Computed values

Compound; Symmetry; Case; Theory; Remark; Result
gaseous GaEt3(py); -; py: pyridine; PBE0-D3(BJ); -; "Ga-C distance (centre to ligand) 1.992 Å; Ga-N distance (centre to ligand) 2.154 Å; intrinsic atomic orbital charge on the central Ga 0.76 e; Bader charge on the central Ga 1.35 e"
SiO2(101) surface (α-cristobalite) bearing 4.9 OH/nm² as single silanols; -; "reaction Hf-O-H* + TiCl4 → Hf-O-TiCl3* + HCl (next cycle's ligand exchange; following O-H* + HfCl4 → O-HfCl3* + HCl and then O-HfCl3* + H2O → O-HfCl2(OH)* + HCl and then O-HfCl2(OH)* + H2O → O-HfCl(OH)2* + HCl and then O-HfCl(OH)2* + H2O → O-Hf(OH)3* + HCl; the grafted Hf is bonded to one O and one OH of the surface), 1.63 nm² surface cell"; transition-state theory on HSE06-D3(BJ)//r²SCAN+rVV10; "r2SCAN+rVV10 missed its lab check on barriers; a lower path may exist; other bonds change too; the products lie above the transition state"; "log10 of the rate of crossing the barrier in s⁻¹ (from the gas at 1 Torr, per free site, 200 °C) 4.5; log10 of the rate of crossing the barrier in s⁻¹ (from the gas at 1 Torr, per free site, 300 °C) 3.9; log10 of the rate of crossing the barrier in s⁻¹ (from the gas at 1 Torr, per free site, 400 °C) 3.5"
S-decorated O vacancy near the interface of amorphous SiO2 on amorphous InGaZnO4 (interface model 2); -; 0.5 Å into the a-InGaZnO4 from interface 1; r2SCAN; "one site in one model; the glass itself may hold the carrier; includes a wider rearrangement of the stack; the same calculation in HSE06 missed its lab check"; transition level above valence band of amorphous InGaZnO4 (+2/0) 0.48 eV
gas-phase silylation reaction MoO2Br2 + SiH2Cl2 → MoO2(SiHCl2)Br + HBr; -; -; ωB97M-V//ωB97X-D3(BJ); not checked against measurements; activation enthalpy at 298 K (from separated reactants, singlet path) 167.3 kJ/mol
zirconium(III) nitride; Fm-3m; vacancy-mediated migration of W, Zr-site substitutional–vacancy pair, vacancy also on the Zr site; PBEsol on r²SCAN geometries; not checked against measurements; solute-vacancy binding energy (positive if they attract) 0.23 eV
wurtzite Al0.75Sc0.25N with 16.7% Ga on the cation sublattice; -; (0001) film, ε_xx = ε_yy = +2%, single SQS cell (Al28Sc12Ga8N48); PBEsol; the same calculation in r2SCAN+rVV10 missed its lab check; electromechanical coupling kt² 23.7 %
dissociative electron ionisation of an isolated Nb(NH2)4 molecule into Nb(NH2)3⁺, neutral NH2 and 2 outgoing electrons; -; -; PBE0-D3(BJ)//ωB97X-D3(BJ); not checked against measurements; thermochemical threshold energy at 0 K 9.60 eV
(111)-oriented polar orthorhombic Hf0.5Zr0.5O2 (space group Pca2_1) between short-circuited (0001)-oriented ruthenium electrodes; -; 6 cation planes thick, ordered alloy, hcp Ru strained to fit the film, abrupt single-domain model, polarization counted from cubic fluorite, with La in place of all the outermost cations and 1/2 O removed for each outermost cation at its top interface; LDA on r²SCAN+rVV10 geometries; "not checked against measurements; such voltages were far off in lab checks, mostly with the wrong sign"; built-in voltage (top electron barrier minus bottom, at zero displacement field) 0.45 V
TiCl4 adsorbed on diamond(111), with one H on each top C atom; -; coverage 1.14 per nm², intact; r²SCAN+rVV10; the gap nearly closes, so it's sensitive to the cell and method; "net Bader charge on the adsorbate -0.13 e; vacuum level shift on adsorption 0.57 eV"
a shorted capacitor of polar (Pca21) HfO2 (001) between Hf(0001) electrodes; -; 8 cation planes thick, hcp Hf strained to fit the film, abrupt single-domain model, polarization counted from cubic fluorite; PBEsol on r²SCAN+rVV10 geometries; "not checked against measurements; the electrode is strained by up to 5.6%"; out-of-plane electric field in the film (negative if it opposes the polarization) 2.3 MV/cm
SiO2 on Si(001); -; "O atom (bonded to 2 Si at 1.60 to 1.65 Å with an angle of 129°; 3.4 Å from the defect's centre; 1.4 Å into the amorphous SiO2 from the interface) at a Si dangling bond (backed by three Si, a model of the Pb1 centre) (charge -1; 0.4 Å into the Si from the interface) in a stack"; r²SCAN ΔSCF on HSE06 geometries; "atoms' shifts narrowly missed their lab check; one small model of the interface"; core-level O 1s binding-energy shift (relative to the same atom without the defect) -0.80 eV
hafnium zirconate; P2_1; point defect Al_i, ordered alloy; HSE06; "a lower state may be missing; this method missed its lab check"; "highest stable charge 3 e; lowest stable charge -1 e"
diamond-cubic Ge; Fd-3m; Hf on Ge's site, neutral, Hf relaxed off the site, like an interstitial beside a vacancy; HSE06 (partly with r²SCAN force constants) + T-matrix and Boltzmann transport; "the same calculation in r2SCAN missed its lab check; rough, as its electronic state depends on the k-points"; "lattice thermal conductivity at 300 K (1e17 defects/cm³) 65.7 W/(m K); lattice thermal conductivity at 300 K (1e18 defects/cm³) 60.8 W/(m K); lattice thermal conductivity at 300 K (1e19 defects/cm³) 43.3 W/(m K); lattice thermal conductivity at 300 K (1e20 defects/cm³) 17.6 W/(m K)"
hydrogen interstitial (H_i) in amorphous In2O3; -; number of atoms: 180, sample index: 1; HSE06 (relaxed in HSE06); "a learned potential made the glass; not checked against measurements; the RPA puts such levels lower in energy"; "transition level below conduction band (+1/-1, between each charge's most stable site, counting only the hydride at -1) -1.43 eV; transition level below conduction band (+1/-1, between each charge's most stable site) -0.99 eV"
atomic F adsorbed on Si-terminated hexagonal MoSi2(10-11); -; -; detailed balance with unit sticking on rev-vdW-DF2; this method missed its lab check on binding energies; "log10 of the desorption rate constant in s⁻¹ (200 °C) -39.4; log10 of the desorption rate constant in s⁻¹ (300 °C) -30.0; log10 of the desorption rate constant in s⁻¹ (400 °C) -23.4"
gas-phase reaction [Cu(NMe2)]2 → 2 Cu(NMe2); -; -; r²SCAN-D4//PBE0-D3(BJ); not checked against measurements; dissociation enthalpy at 298 K 244.1 kJ/mol